At the r2SCAN+U level, triclinic Cu$_2$FeSbO$_6$ [P1, #1] shows a Cu-site μ$_{spin}$ magnitude (incl. SOC) of 0.65 μB and a Fe-site μ$_{spin}$ magnitude (incl. SOC) of 3.93 μB.